Computed values

Calculations on IrPt2Al2 (P-3m1) with PBEsol yield an elastic constant C33 of 320.4 GPa, an elastic constant C44 of 77.78 GPa, a Poisson's ratio (Hill average) of 0.317, a longitudinal speed of sound in a polycrystal of 4.737 km/s, a transverse speed of sound in a polycrystal of 2.454 km/s and an elastic Debye temperature of 331.6 K.
Calculations on Na2SnF6 (P-31m) with PBEsol yield an elastic constant C33 of 67.90 GPa, an elastic constant C44 of 31.97 GPa, a Poisson's ratio (Hill average) of 0.274, a longitudinal speed of sound in a polycrystal of 4.410 km/s, a transverse speed of sound in a polycrystal of 2.459 km/s and an elastic Debye temperature of 339.8 K.